Computed values

a shorted capacitor of polar (Pca21) Hf0.5Zr0.5O2 (111) between Ru(0001) electrodes, 6 cation planes thick, ordered alloy, hcp Ru strained to fit the film, abrupt single-domain model, polarization counted from cubic fluorite, with Sc in place of all the outermost cations and 1/2 O removed for each outermost cation at its top interface, polarized away from the top interface, at the interface that the polarization points toward by r²SCAN+rVV10 (remark: not checked against measurements) => areal number density of film O to electrode Ru contacts 6.6 per nm², shortest O(film)–Ru(electrode) distance 2.04 Å, mean interfacial bond length between film O and electrode Ru 2.09 Å, areal number density of film Zr to electrode Ru contacts 17.7 per nm², shortest Zr(film)–Ru(electrode) distance 2.97 Å, mean interfacial bond length between film Zr and electrode Ru 3.41 Å